Task: estimate the PBEsol result for a (110)-oriented slab of Ca₂YZn₃ (≈8 Å thick, Ca → Mg substitution at the outermost Ca sites).
Answer: average nearest-neighbor distance 2.921 Å, out-of-plane distance between the outermost atoms 4.741 Å and nearest-neighbour distance from a substitution site to the rest of the slab 2.873 Å

Task: estimate the PET-OMAD-S (machine-learned potential) result for TaGa₂Al (space group I4/mmm, No. 139).
Answer: elastic modulus C44 72.38 GPa, ν (Hill average) 0.286, polycrystalline longitudinal sound velocity 4.830 km/s, transverse sound velocity vt of the polycrystalline aggregate 2.642 km/s and elastic-constant Debye temperature TD 353.0 K

Task: estimate the r²SCAN result for ScCoPtGa (space group F-43m, No. 216) (remark: doubtful: it includes the strain energy of another functional's geometry).
Answer: formation energy per atom -0.78 eV/atom

Q: What does PBEsol give for Na4Al2Sc2Te5Se3 (space group Cm) (remark: doubtful: the gap is so narrow that the bands may be inverted)?
A: The electron band mass is 1.33 m_0.